Simulation summary

With r2SCAN, we obtain for a neutral Cr vacancy in C15 NbCr2 (Fd-3m) (24-atom cell) (remark: doubtful) a DOS near E_F (about ±0.4 eV) of 0.914 states/eV per atom.
Calculations on Be₁₂Pt (I4/mmm) with LDA yield a DOS near E_F (about ±0.4 eV) of 0.144 states/eV per atom.
Calculations on EuGe2-type CaSi₂ with r2SCAN yield a DOS near E_F (about ±0.4 eV) of 0.152 states/eV per atom.
With LDA, we obtain for substitutional Ga on the Si site (Ga_Si) (next to 2 C) in Si₃CGe₂ (Imm2) ((001) biaxial strain ε_∥ = +1.6% (ordered-cell indexing), 6.67% Ga) a DOS near E_F (about ±0.4 eV) of 0.095 states/eV per atom.
Calculations on BaPd₂PAs (Cm) with LAK yield a DOS near E_F (about ±0.4 eV) of 0.315 states/eV per atom.
Calculations on TiTaNbC₃ (P3̄m1) with PBE yield a DOS near E_F (about ±0.4 eV) of 0.315 states/eV per atom.
With r²SCAN+rVV10, we obtain for Heusler TiAlRu2 (Fm-3m) (remark: doubtful) a DOS near E_F (about ±0.4 eV) of 0.713 states/eV per atom.
With r2SCAN, we obtain for a neutral Ni vacancy defect (Vac_Ni) (next to 2 Ag and 10 Ni) in Ni₇Ag (Fm3̄m) (32-atom host supercell) a DOS near E_F (about ±0.4 eV) of 1.172 states/eV per atom, a spin polarization ratio near the Fermi energy of -74.55 %, a total magnetic moment per cell of 19.28 Bohr magnetons and a largest atomic spin magnetic moment of 0.821 Bohr magnetons.
Calculations on substitutional Sb on the Ge site (Sb_Ge) (site 2 of 3) in Ge₇Si (R3) (doped with 7.14% antimony) with LDA yield a DOS near E_F (about ±0.4 eV) of 0.306 states/eV per atom.
With PBEsol, we obtain for a neutral C vacancy defect (Vac_C) in Si₂CGe (R3m) (28-atom host supercell) a DOS near E_F (about ±0.4 eV) of 0.174 states/eV per atom.
With optB88-vdW, we obtain for a neutral Ti vacancy (site 2 of 4) in Ti7NbN8 (C2/m) (32-atom cell) a DOS near E_F (about ±0.4 eV) of 0.386 states/eV per atom.
With PBE, we obtain for substitutional Ga on the Ni site (Ga_Ni) (next to 8 Fe and 4 Pt) in Fe₄CoPtNi₂ (P4/mmm) (1/8 substitution) a DOS near E_F (about ±0.4 eV) of 0.816 states/eV per atom, a spin polarization ratio near the Fermi energy of -39.59 %, a total magnetic moment per cell of 53.7 Bohr magnetons and a largest atomic spin magnetic moment of 2.626 Bohr magnetons.
Calculations on substitutional Pb on the Nb site (Pb_Nb) (site 1 of 3) in HfTa₂Nb₃N₆ (Pm) (1/6 substitution) with optB88-vdW yield a DOS near E_F (about ±0.4 eV) of 0.290 states/eV per atom.
Calculations on In substituting for W (site 2 of 2) in WN (P63/mmc) (1 in 16) with r2SCAN yield a DOS near E_F (about ±0.4 eV) of 0.292 states/eV per atom.
With PBE+D3(BJ), we obtain for a neutral Se vacancy defect (Vac_Se) (site 5 of 6) in SnPt₃S₂Se₆ (P3m1) (36-atom host supercell) (remark: doubtful: it relaxed to a cell whose proportions differ from the given one's by over 8%) a DOS near E_F (about ±0.4 eV) of 0.238 states/eV per atom.
With PBEsol, we obtain for a 2D slab of Ta₂ZnSe₅ a DOS near E_F (about ±0.4 eV) of 0.524 states/eV per atom.
With PBEsol, we obtain for Ti₂NbCo₈Al (Pmm2) a DOS near E_F (about ±0.4 eV) of 1.370 states/eV per atom, a spin polarization ratio near the Fermi energy of -7.21 % and a largest atomic spin magnetic moment of 0.201 Bohr magnetons.
With PBEsol, we obtain for a neutral C vacancy defect (Vac_C) (site 2 of 3) in Ti₂CN (Amm2) (24-atom host supercell) a DOS near E_F (about ±0.4 eV) of 0.316 states/eV per atom.
Calculations on Ge₃C (R3m) with PBEsol yield a DOS near E_F (about ±0.4 eV) of 0.164 states/eV per atom.
Calculations on substitutional In on the Si site (In_Si) (10-fold site) in TiTaGe₂Si₂ (C2) (doped with 12.5% indium) with PBEsol yield a DOS near E_F (about ±0.4 eV) of 0.302 states/eV per atom.
With LDA (VWN), we obtain for Hf₃TiSi₂Ge₂ (Fmmm) a DOS near E_F (about ±0.4 eV) of 0.534 states/eV per atom.
With r2SCAN, we obtain for a neutral Ba vacancy defect (Vac_Ba) in ThCr2Si2-type BaPd₂As₂ (25-atom host supercell) a DOS near E_F (about ±0.4 eV) of 0.535 states/eV per atom.
With PBE, we obtain for Sn substituting for Hf in HfC (P63/mmc) (1 in 16) a DOS near E_F (about ±0.4 eV) of 0.097 states/eV per atom.
With PBE+D3(BJ), we obtain for a neutral Al-on-Te antisite (4-fold site) in NaAlTe2 (Amm2) (36-atom cell) a DOS near E_F (about ±0.4 eV) of 0.386 states/eV per atom.
With PBEsol, we obtain for CuSe2 (Pnnm) a DOS near E_F (about ±0.4 eV) of 0.453 states/eV per atom.
Calculations on P substituting for Si (site 3 of 3) in Si3C (Imm2) (1 in 24) with r2SCAN yield a DOS near E_F (about ±0.4 eV) of 0.120 states/eV per atom.
With PBE+D3, we obtain for substitutional Se on the Bi site (Se_Bi) in In₂BiF (P4/nmm) (doped with 25% selenium) (remark: doubtful) a DOS near E_F (about ±0.4 eV) of 0.270 states/eV per atom.
Calculations on Nb₂S₃Se (P3m1) with optB88-vdW (remark: doubtful) yield a DOS near E_F (about ±0.4 eV) of 0.693 states/eV per atom.
Calculations on substitutional Hf on the Ti site (Hf_Ti) in a sheet of TiSe₂ (doped with 25% hafnium) with PBE (remark: doubtful) yield a DOS near E_F (about ±0.4 eV) of 0.221 states/eV per atom.
With PBE+D3(BJ), we obtain for a neutral Te-on-Pt antisite (Te_Pt) (next to 5 Se and 1 Te) in Pt₃TeSe₅ (Cm) (27-atom host supercell) a DOS near E_F (about ±0.4 eV) of 0.326 states/eV per atom.
Calculations on substitutional Fe (Fe_Au) in face-centered cubic Au (1/27 substitution) with PW91 (remark: doubtful) yield a DOS near E_F (about ±0.4 eV) of 0.334 states/eV per atom.
With PBE, we obtain for HfZrTi₂VN₅ (Imm2) a DOS near E_F (about ±0.4 eV) of 0.482 states/eV per atom, a spin polarization ratio near the Fermi energy of 14.85 % and a largest atomic spin magnetic moment of 1.113 Bohr magnetons.